Crystal & Symmetry & Theory & Remark & Result \\
\hline
ordered ZnSnS1.5Se0.5 & Cm & r2SCAN & doubtful: it relaxed to a cell whose proportions differ from the given one's by over 8%; without LO-TO splitting & ω_max(Γ) 366 cm^-1 \\
ZnAlAsO & Pca21 & r2SCAN & - & CBM effective mass 0.16 m_e \\